Simulation summary

formula; symmetry; case; functional; remark; result; measured
Ca3Zn11; Immm, no. 71; -; DFT (PBEsol); -; bulk modulus 65 GPa; -
SrPb2O2Cl2; C2/m, no. 12; isolated sheet, 1 monolayer; rVV10; -; cleavage energy 0.39 J/m²; -
Mg2NiGa3; -; slab cut parallel to the (010) plane, ~8 Å thick, indexed on the ordered crystal's axes, outermost Mg replaced by In; DFT (PBEsol); -; "mean distance to the nearest neighbour 2.598 Å; height between the outermost atoms 7.785 Å; distance from a replaced site to the nearest atom of the rest of the film 3.044 Å"; -
(11-20)-oriented Ti4SiC2S surface; P-6m2, no. 187; 7.7 Å thick layer; PET-OMAD-S (machine-learned potential); -; surface energy 2.48 J/m²; -
Hf2ZrC2N; P-3m1; neutral N-on-C antisite, 24-atom cell; mBEEF; -; density of states within about 0.4 eV of the Fermi level 0.182 states/eV per atom; -
Pt2PdAl; P4/mbm, no. 127; Ir_Pt, site fraction 1/16; DFT (PBEsol); -; substitution energy 0.57 eV; -
LiCu2Si; Fm-3m, no. 225; -; optB86b-vdW; -; density of states within about 0.4 eV of the Fermi level 0.215 states/eV per atom; -
Ni3Si; Pm-3m; As substituting for Ni, 1 in 24; PET-OMat-S (machine-learned potential); -; substitution energy 1.36 eV; -
Bi4Sb2SeTe8; -; neutral Bi vacancy (next to 2 Se and 4 Te) in a sheet, 30-atom cell, from the pure elements; HSE06 hybrid DFT; doubtful: it includes the strain energy of another functional's geometry; formation energy 2.00 eV; -
SiSn; Cm; -; DFT-LDA; -; density of states within about 0.4 eV of the Fermi level 0.077 states/eV per atom; -
monoclinic AlNbO4; C2/m; Fe substituting for Al, 25% Fe; LDA+U; -; "net spin moment of the cell 5 μB; largest spin moment on one atom 4.170 μB"; -
MgLa2Ni4Ge3; P-4m2; neutral Ni-on-La antisite, 30-atom cell; DFT-LDA; -; density of states within about 0.4 eV of the Fermi level 0.707 states/eV per atom; -
LaY2ScIn4; R-3m, no. 166; -; r2SCAN+SOC; -; density of states within about 0.4 eV of the Fermi level 0.642 states/eV per atom; -
HfTi5Co4Li6; Amm2; -; OFR2; doubtful: it includes the strain energy of another functional's geometry; formation energy -0.01 eV per atom; -
dinickel silicide (Ni2Si); P-62m, no. 189; (10-10) surface plane, 11.1 Å thick layer; r2SCAN+rVV10; -; work function 5.07 eV; Ni2Si (Pnma): work function 4.9 eV
V3Ru; Fm-3m, no. 225; Vac_Ru^0, 32-site supercell; r2SCAN meta-GGA; -; "mean outward shift of the defect site's first shell of neighbours -0.073 Å; largest shift of a host atom 0.073 Å"; -
Cu2CdSnTe4; I-42m, no. 121; N_Te, site fraction 1/16; HSE06 hybrid DFT; -; "computed widest gap near the Fermi level 0.596 eV; computed gap between filled and empty levels 0.000 eV"; -
LuBiO4; C2/c; (010) surface, 16.4 Å film; PBEsol+D3(BJ); -; computed band gap 0.81 eV; -
TiSnS2Se2; P-3m1, no. 164; V_Se^0, 54-atom cell, chemical potentials of the pure elements; PET-OMat-S+D3(BJ) (machine-learned potential); -; formation energy 1.16 eV; -
(110)-oriented TlPS3 surface; Immm, no. 71; 5.1 Å thick layer; HSE06 hybrid DFT; -; computed smallest direct gap 3.061 eV; -
W2TiVO8; Imm2; (010) surface, 10.1 Å film; HSE06 hybrid DFT; -; magnetic moment 0.18 μB per atom; -
Zr2Ge; P4/nmm, no. 129; -; PET-MAD-S 1.6 (machine-learned potential); -; lowest optical phonon at the zone centre (negative if imaginary) 96.05 cm⁻¹; -
BaSrRu2O6; Imm2; -; r2SCAN meta-GGA; -; magnetic moment 0.40 μB per atom; -
LaPt; Fm-3m, no. 225; -; r2SCAN+SOC; -; volume 27.0 Å³ per atom; -